{"compound": "glassy GaF3", "system": "reaction Ga* + 3 F* + 3 Hhfac(g) → Ga vacancy + Ga(hfac)3(g) + 3 HF(g) at a top Ga atom (originally bonded to 5 F), surface area of 1.39 nm² per cell", "method": "rev-vdW-DF2//r²SCAN+rVV10", "remark": "r2SCAN+rVV10 missed its lab check on which materials etch; one site of one small amorphous model", "ΔE_overall per atom removed [eV]": 1.26}
{"compound": "ScF3(100) at its fivefold site", "system": "reaction Sc* + 3 F* + HCl(g) → Sc vacancy + ScF2Cl(g) + HF(g) at a top Sc atom (originally bonded to 5 F), 1.62 nm² cell", "method": "RPBE//r²SCAN+rVV10", "remark": "r2SCAN+rVV10 missed its lab check on which materials etch; the vacancy's form may be peculiar to r2SCAN+rVV10", "ΔE_overall per atom removed [eV]": 4.77}
{"compound": "NiCl2(10-14)", "system": "reaction Ni* + 2 Cl* + H2(g) → Ni vacancy + NiHCl(g) + HCl(g) at a top Ni atom (originally bonded to 5 Cl), 1.44 nm² cell", "method": "HSE06-D3(BJ)//r²SCAN+rVV10", "remark": "r2SCAN+rVV10 missed its lab check on which materials etch", "ΔE_overall per atom removed [eV]": 4.74}
{"compound": "α-AlF3(01-12) at its fivefold-coordinated site", "system": "reaction Al* + 3 F* + 3 HCl(g) → Al vacancy + AlCl3(g) + 3 HF(g) at a top Al atom (originally bonded to 5 F), surface area of 1.92 nm² per cell", "method": "HSE06-D3(BJ)//r²SCAN+rVV10", "remark": "r2SCAN+rVV10 missed its lab check on which materials etch", "ΔE_overall per atom removed [eV]": 5.70}
{"compound": "bare alpha-Al2O3(0001)", "system": "reaction Al* + 3 HCl(g) + pyridine(g) → Al vacancy holding 3 H + AlCl3(py)(g) (py = pyridine) at a top Al atom (originally bonded to 3 O), surface area of 1.37 nm² per cell", "method": "HSE06-D3(BJ)//r²SCAN+rVV10", "remark": "not checked against measurements", "ΔE_overall per atom removed [eV]": -3.03}
{"compound": "a-HfO2 with 6.7 F/nm²", "system": "reaction Hf* + 4 F* + 3 Hacac(g) → Hf vacancy + HfF(acac)3(g) + 3 HF(g) at a top Hf atom (originally bonded to 5 F and 1 O), surface area of 1.19 nm² per cell", "method": "r²SCAN+rVV10", "remark": "this method missed its lab check on which materials etch; one patch of a glass that a learned potential made; the surface is metastable, as it has a lower form", "ΔE_overall per atom removed [eV]": 4.00}
{"compound": "glassy HfF4", "system": "reaction Hf* + 4 F* + CH4(g) → Hf vacancy + HfF3(CH3)(g) + HF(g) at a top Hf atom (originally bonded to 6 F), surface area of 1.39 nm² per cell", "method": "RPBE//r²SCAN+rVV10", "remark": "r2SCAN+rVV10 missed its lab check on which materials etch; one site of one small amorphous model", "ΔE_overall per atom removed [eV]": 2.91}
{"compound": "ZrF4(-111) in the β phase", "system": "reaction Zr* + 4 F* + C2H6(g) → Zr vacancy + ZrF3(C2H5)(g) + HF(g) at a top Zr atom (originally bonded to 6 F), surface area of 1.80 nm² per cell", "method": "rev-vdW-DF2//r²SCAN+rVV10", "remark": "r2SCAN+rVV10 missed its lab check on which materials etch", "ΔE_overall per atom removed [eV]": 4.40}
{"compound": "F-terminated β-Ga2O3(010) (11.6 F/nm²)", "system": "reaction Ga* + 3 F* + 2 NMe3(g) → Ga vacancy + GaF3(NMe3)2(g) at a top Ga atom (originally bonded to 3 F and 2 O), surface area of 1.37 nm² per cell", "method": "rev-vdW-DF2//r²SCAN+rVV10", "remark": "not checked against measurements; the surface is metastable, as it has a lower form", "ΔE_overall per atom removed [eV]": 1.22}
{"compound": "β-ZrF4(100)", "system": "reaction Zr* + 4 F* + 4 H2(g) → Zr vacancy + ZrH4(g) + 4 HF(g) at a top Zr atom (originally bonded to 6 F), 1.54 nm² cell", "method": "ωB97M-V//r²SCAN+rVV10", "remark": "r2SCAN+rVV10 missed its lab check on which materials etch", "ΔE_overall per atom removed [eV]": 12.67}
{"compound": "(01-12) surface of InF3", "system": "reaction In* + 3 F* + 2 H2(g) → In vacancy + InH2F(g) + 2 HF(g) at a top In atom (originally bonded to 6 F), surface area of 1.17 nm² per cell", "method": "r²SCAN+rVV10", "remark": "this method missed its lab check on which materials etch", "ΔE_overall per atom removed [eV]": 5.66}
{"compound": "(10-14) surface of MgCl2", "system": "reaction Mg* + 2 Cl* + HNMe2(g) → Mg vacancy + MgCl(NMe2)(g) + HCl(g) at a top Mg atom (originally bonded to 5 Cl), surface area of 1.56 nm² per cell", "method": "RPBE//r²SCAN+rVV10", "remark": "r2SCAN+rVV10 missed its lab check on which materials etch", "ΔE_overall per atom removed [eV]": 3.57}